DFT results

At the PBE0@PBE level, Tl2CdSnTe4 in I-42m (-0.75% uniaxial strain along [110]) shows a calculated E_g (direct) of 1.649 eV.